clean Ta(110), surface Ta atom (bonded to 10 Ta, and to F of the adsorbate; 0.1 Å above the adsorbate-free surface's top heavy atom; one of 5 alike) beside reacted NF3 (split into N (on Ta) and 3 × F (on Ta)), surface concentration Γ = 0.81 nm⁻² | r2SCAN+rVV10 (remark: other products may be lower) | min. Ta-Ta bond distance: 2.75 Å | longest Ta–Ta bond length: 3.44 Å | interatomic distance of the Ta-F bond (substrate to adsorbate): 2.09 Å